First-principles data

According to r2SCAN, Rh in Fm-3m, No. 225 (sheared along [110] on (001), cell otherwise free to relax) (remark: not checked against measurements; in r2SCAN an instability sets in before the peak) has a critical engineering shear strain at the stress peak of 18.6 %.